First-principles data

Q: What does r2SCAN meta-GGA give for Ru (Fm-3m) (constant hydrostatic P = −2 GPa, (111)[11-2] shear, other σij relaxed, stress and strain referenced to the state under P alone) (remark: past the first instability in r2SCAN)?
A: The d(Ru–Ru) (most elongated Ru–Ru bond, shear strain γ = 10.5%) is 2.817 Å, the d(Ru–Ru) (most elongated Ru–Ru bond, shear strain γ = 14%) is 2.868 Å, the d(Ru–Ru) (most elongated Ru–Ru bond, shear strain γ = 17.5%) is 2.923 Å, the d(Ru–Ru) (most elongated Ru–Ru bond, shear strain γ = 21%) is 2.979 Å and the d(Ru–Ru) (most elongated Ru–Ru bond, shear strain γ = 24.5%) is 3.036 Å.